Simulation summary

CdS3Zn2 (P3m1), under biaxial strain of +2.4% in the (0001) plane, other dimensions fixed by DFT (LDA) -> total energy per atom referenced to zero strain 12.01 meV atom⁻¹, direction-averaged in-plane stress σ_ip (positive for tension) 3.846 GPa
beta-SnSe (Cmcm), -2% uniaxial strain along [100] by rev-vdW-DF2 -> total energy per atom referenced to zero strain 2.051 meV atom⁻¹, applied uniaxial stress (σ > 0 for tension) -1.206 GPa
InO3Sc (R3c), (10-10) biaxial strain, ε = -1% by DFT (r2SCAN) -> total energy per atom referenced to zero strain 2.075 meV atom⁻¹, direction-averaged in-plane stress σ_ip (positive for tension) -2.729 GPa
As2Fe2LiZn (P4mm), uniaxially strained by -1% along [001] by MACE-MPA-0 (machine-learned potential) -> total energy per atom referenced to zero strain 0.522 meV atom⁻¹, applied uniaxial stress (σ > 0 for tension) -1.170 GPa
cerussite (CO3Pb) (Pnma), (001) biaxial strain, ε = -1% by MACE-MPA-0 (machine-learned potential) -> total energy per atom referenced to zero strain 0.628 meV atom⁻¹, direction-averaged in-plane stress σ_ip (positive for tension) -0.726 GPa
low cristobalite (O2Si), (001) biaxial strain, ε = +3.6% by non-SCC DFTB (tight binding) -> total energy per atom referenced to zero strain 7.599 meV atom⁻¹, direction-averaged in-plane stress σ_ip (positive for tension) 2.387 GPa
ordered AlP0.5As0.5 (R3m), under biaxial strain of +1% in the (0001) plane, other dimensions fixed by DFT (r2SCAN) -> total energy per atom referenced to zero strain 2.725 meV atom⁻¹, direction-averaged in-plane stress σ_ip (positive for tension) 2.011 GPa
cubic Laves phase Au2Pb, (110) biaxial strain, ε = +2.4% by SCAN (remark: doubtful) -> total energy per atom referenced to zero strain 6.978 meV atom⁻¹
Ba2O6SnTi (Pmm2), uniaxially strained by +1.6% along [001] by rigid-ion Morse (force field) (remark: doubtful) -> total energy per atom referenced to zero strain 1.808 meV atom⁻¹, applied uniaxial stress (σ > 0 for tension) 2.652 GPa
N2OTi2 (Cc), under biaxial strain of -3.6% in the (001) plane, other dimensions fixed by PET-OMat-S (machine-learned potential) -> total energy per atom referenced to zero strain 51.91 meV atom⁻¹, direction-averaged in-plane stress σ_ip (positive for tension) -23.72 GPa
MgO7Zn6 (C2/m), uniaxially strained by +2.4% along [010] by DFT-PBEsol -> total energy per atom referenced to zero strain 3.305 meV atom⁻¹, applied uniaxial stress (σ > 0 for tension) 4.619 GPa
cuprite (Cu2O), (001) biaxial strain, ε = -1.2% by AM05 -> total energy per atom referenced to zero strain 0.292 meV atom⁻¹, direction-averaged in-plane stress σ_ip (positive for tension) -0.303 GPa
As2K2S6Sn (P-3), uniaxially strained by +1.5% along [11-20] by DFT-PBE -> total energy per atom referenced to zero strain 1.015 meV atom⁻¹, applied uniaxial stress (σ > 0 for tension) 0.788 GPa
SnSi5C3Ge3 (P3m1), -0.5% uniaxial strain along [0001] by PET-MAD-S 1.6 (machine-learned potential) -> total energy per atom referenced to zero strain 0.317 meV atom⁻¹, applied uniaxial stress (σ > 0 for tension) -1.225 GPa
ordered Mg0.25Zn0.75O (P3m1), (0001) biaxial strain, ε = +1.6% by PET-OMat-S (machine-learned potential) -> total energy per atom referenced to zero strain 4.010 meV atom⁻¹, direction-averaged in-plane stress σ_ip (positive for tension) 3.171 GPa
Ga2Al4As3Sb3 (Cm), +4.5% shear strain between [100] and [010] by DFT-PBEsol -> total energy per atom referenced to zero strain 6.908 meV atom⁻¹, shearing stress 1.905 GPa